Calculated properties

Q: What does HSE06 give for the point defect Ta$_\text{Al}$ in AlN (aluminum nitride) (charge +1, spin 1/2, about Cs symmetry, nucleus: Al with 4 N at 1.87 to 1.89 Å, 3.22 Å from the atom with the most spin, mean of 2 alike) (remark: the isotropic part lacks core polarization)?
A: The ²⁷Al Fermi contact coupling A$_{iso}$ is 8.16 MHz and the ²⁷Al dipolar hyperfine coupling b (A$_{∥}$ = a$_{iso}$ + 2b) is 0.94 MHz.

Task: estimate the harmonic transition-state theory on RPBE//rev-vdW-DF2 result for the reaction iPr-dad* → CH3CH(CH3)NCHCHNC(CH3)CH3* + H* on Ni/Si-terminated NiSi(010) (axes b < a < c) (iPr-dad: 1,4-diisopropyl-1,4-diazabutadiene) (remark: may include a sideways shift of the top layer, which this method favours).
Answer: log10(k$_{1}$/s⁻¹), forward step, T = 200 °C 4.0, log10(k$_{1}$/s⁻¹), forward step, T = 300 °C 5.5, log10(k$_{1}$/s⁻¹), forward step, T = 400 °C 6.6, log10(k$_{rev}$/s⁻¹) at 300 °C, per site at unit coverages 7.6 and base-10 logarithm of the reactive sticking coefficient at 300 °C -3.8

Q: What does HSE06-D3(BJ)//r²SCAN+rVV10 with a CCSD(T) cluster correction give for the etch step (*N)2(*NH)SiH + HF(g) → (*N)2(*NH)SiF + H2(g) (HF replacing H) on β-Si$_{3}$N$_{4}$(0001) with surface Si-H and NH densities of 6.0 and 6.0 nm⁻² (in-plane cell area of 1.50 nm²) (remark: r2SCAN+rVV10 missed its lab check on barriers)?
A: The energy barrier from the adsorbed reactants to the transition state is 1.85 eV, the TS energy relative to isolated reactants is 1.42 eV and the reverse barrier from the adsorbed products is 3.02 eV.

Q: What does HSE06 give for a P$_\text{Si}$-V$_\text{Zr}$ pair in zircon (ZrSiO$_{4}$) (most stable configuration of each charge state) (remark: not checked against measurements)?
A: The change in charged-state formation energy at E$_{F}$ = VBM, q = -1, hydrostatic ΔV/V = -1.5% is 58 meV, the change in charged-state formation energy at E$_{F}$ = VBM, q = -1, hydrostatic ΔV/V = +1.5% is -115 meV, the E$_{form}$(ε$_{biax}$ = -2%) − E$_{form}$(ε$_{biax}$ = 0), (001) plane, q = -1, E$_{F}$ = E$_{V}$ is -50 meV, the E$_{form}$(ε$_{biax}$ = +2%) − E$_{form}$(ε$_{biax}$ = 0), (001) plane, q = -1, E$_{F}$ = E$_{V}$ is -279 meV, the strain-induced shift in formation energy for the lowest-energy defect orientation, uniaxial stress along [100], -1% strain, q = -1, E$_{F}$ = E$_{VBM}$ is -72 meV and the strain-induced shift in formation energy for the lowest-energy defect orientation, uniaxial stress along [100], +1% strain, q = -1, E$_{F}$ = E$_{VBM}$ is -130 meV.

Q: What does r²SCAN+rVV10 give for (001)-oriented polar orthorhombic HfO$_{2}$ (space group Pca2_1) between short-circuited titanium-terminated TiN(111) electrodes (8 cation planes thick, rock-salt TiN strained to fit the film, abrupt single-domain model, polarization counted from cubic fluorite, with 1/2 O removed and 1/2 N added for each outermost cation at its top interface, polarized away from the top interface) (remark: not checked against measurements)?
A: The polarisation along the film normal at mid-thickness as a proportion of its bulk value is 95 %.

Task: estimate the DD-r²SCAN result for a F$_\text{O}$-S$_\text{O}$ pair in α-quartz SiO$_{2}$ (most stable configuration of each charge state) (remark: not checked against measurements).
Answer: relaxation volume for q = -1, E$_{F}$ at the VBM 19.4 Å^3, Ω$_{rel}$ for q = -1 with E$_{F}$ at the conduction-band minimum -1.2 Å^3, sensitivity of the defect formation energy to biaxial tensile strain in the (001) plane, charge state -1, electron chemical potential at the VBM -97 meV/%, lowest slope of formation energy vs. tensile strain among defect orientations, uniaxial stress along [100], charge -1, Fermi level at the valence band maximum -58 meV/% and maximum strain derivative of the defect formation energy over orientations, uniaxial tension along [100], charge state -1, Fermi level at the VBM -27 meV/%

Q: What does HSE06 give for a Se$_\text{Si}$-Zn$_\text{Si}$ pair in Si (charge +1, spin 1/2, about Cs symmetry, nucleus: Si with 4 Si at 2.35 to 2.36 Å, 3.8 Å from the atom with the most spin, mean of 2 alike, the lower in isotropic coupling's size of 2 such) (remark: probably depends on the cell's size)?
A: The Voronoi spin population of the atom is 0.015 electrons and the PAW-sphere p spin population of the atom is 0.007 electrons.

Q: What does r2SCAN give for an O atom (bonded to 2 Ga and 1 Zn; 3.98 Å from the defect) at an O vacancy holding two H (charge 0; as two H on metals; the missing O was bonded to 2 Ga and 1 Zn; nearest metals Ga at 1.7 Å, Zn at 1.8 Å, Ga at 2.1 Å, Ga at 3.0 Å and Ga at 3.3 Å) in amorphous oxide of Ga and Zn in the atomic ratio 2:1 (remark: not checked against measurements; a learned potential made the glass; with the core hole its sign may differ)?
A: The O 1s binding energy shift without final-state effects, relative to the O average in the defect-free film is -0.37 eV and the initial-state ΔBE(O 1s) vs. the same atom without the defect is -0.03 eV.

Task: estimate the r²SCAN + Landauer transport result for the fcc Cu Σ13 (431)[$\bar{1}$11] symmetric tilt GB with Ag at the boundary (substitutional (Cu replaced), solute loading 1.02 atoms per nm²) (remark: this method missed its lab check on pure metals' clean boundaries; may not be converged).
Answer: increase in resistance-area product over the clean boundary 0.008 fΩ m², specific resistance 0.150 fΩ m², average probability of electron reflection 14.8 % and Landauer conductance per unit area 0.9856 ×10¹⁵ S/m²

Q: What does DD-PBE0 on HSE06 geometries give for a F$_\text{O}$-Y$_\text{Zr}$ pair in m-ZrO$_{2}$ (charge -1, spin 1/2, on the O site with 3 Zr at a mean 2.09 Å, about C1 symmetry, nucleus: Zr with 7 O at 2.08 to 2.26 Å, 3.24 Å from the atom with the most spin) (remark: hardly checked against measurements for such a metal; much of the isotropic part may be the PAW potential's error; the isotropic part is numerically unsure by about 3 MHz; the orbital term is left out, and may be large; the isotropic part lacks core polarization)?
A: The isotropic hyperfine parameter a for zirconium-91 is 30.1 MHz.

Task: estimate the LAK ΔSCF on r²SCAN geometries result for an N atom (bonded to 4 Ti at 1.91 to 2.35 Å and 1 La at 2.35 Å; bonded to the added La; 0.3 Å into the electrode from the electrode's outer plane) at La on Ti's site (0.6 Å outside the electrode's outer plane) in a stack of monoclinic ZrO$_{2}$(010) sandwiched between TiN(001) electrodes with an excess of 5.5 O atoms/nm² (remark: atoms' shifts narrowly missed their lab check; one small model of the interface).
Answer: ΔE$_{B}$(N 1s) relative to the same atom in the defect-free system -0.45 eV

Q: What does LC-ωPBE-D3(BJ)/SMD//B3LYP-D4 give for the aqueous cleavage of the Ge-Si bond of Ge(OH)3-SiH3 (a cluster model of SiGe) by HF with H3O⁺ (3 further explicit waters, etchant at 1 mol/L, its parts already together, associative path) (remark: this method missed its lab check)?
A: The Gibbs energy change ΔG for forming the prereaction complex from the separated reactants at 25 °C is 15.7 kJ mol⁻¹, the first transition-state Gibbs energy referenced to infinitely separated reactants (germanium–fluorine bond formation and 2 hydrogen transfers, 25 °C) is 37.1 kJ mol⁻¹, the relative Gibbs energy of the intermediate adduct (25 °C, separated reactants taken as zero) is 17.7 kJ mol⁻¹, the free energy at 25 °C of the transition state TS2 for Ge–Si cleavage with 3-fold H transfer relative to the reactants at infinite separation is 207.2 kJ mol⁻¹ and the G$_{rel}$ of the product complex (25 °C, reference: infinitely separated reactants) is 5.7 kJ mol⁻¹.